Compound	Space group	System	Theory	Heat of formation [eV per atom]	measured
NiIr4Cu4Zn	P4/n	no spin	DFT (PBE)	0.0	-
GdRb3I6	R3, no. 146	-	DFT (PBE)	-1.5	-
DyLiTe2	P2/m, no. 10	-	r2SCAN+rVV10	-1.5	-
OsCuO3	R-3, no. 148	-	r2SCAN meta-GGA	-0.8	-
Ir3V5	P-4m2, no. 115	-	r2SCAN meta-GGA	-0.5	-
GaFe2Sc	Fm-3m, no. 225	-	DFT (PBE)	-0.1	-
In2HgS4 thiospinel	-	-	r2SCAN+rVV10	-0.7	-
MnAs2S4	C2/c, no. 15	-	r2SCAN+rVV10	-0.4	-
NH4I7	R3m, no. 160	-	r2SCAN meta-GGA	-0.2	-
KNaSb2O6	I-42m	-	r2SCAN+rVV10	-1.8	-
InSc2NaS4	R-3m, no. 166	-	r2SCAN+rVV10	-1.8	-
CuCo9Zr3Si6	P6/mmm, no. 191	without spin polarization	r2SCAN meta-GGA	-0.5	-
Al3LuSbSe5	P-31m, no. 162	-	r2SCAN+rVV10	-1.1	-
KLi2Te2	I4/mmm	-	DFT (PBE)	-0.9	-
MoNi3O6	C2, no. 5	-	r2SCAN+U	-1.4	-
Ag4PrGe	R3m, no. 160	-	r2SCAN meta-GGA	-0.1	-
Th(AsO4)Cl	C2/m	-	r2SCAN meta-GGA	-2.5	-
Ac2CoTiO6	Fm-3m	-	r2SCAN+U	-3.2	-
Ti3Te	Pm-3n	-	r2SCAN meta-GGA	-0.4	-
Mn3O4	I4_1/amd, no. 141	-	r2SCAN+U+rVV10	-2.1	formation enthalpy = -1387 kJ/mol (298 K)
Ni2MoO5	I41/amd	-	r2SCAN+U	-1.5	-
LiTlSr2O4	P2/m	-	r2SCAN meta-GGA	-2.1	-
MoTiFeSe4	Cm, no. 8	-	r2SCAN meta-GGA	-0.7	-
PdPb2NaF11	P1, no. 1	-	r2SCAN meta-GGA	-2.1	-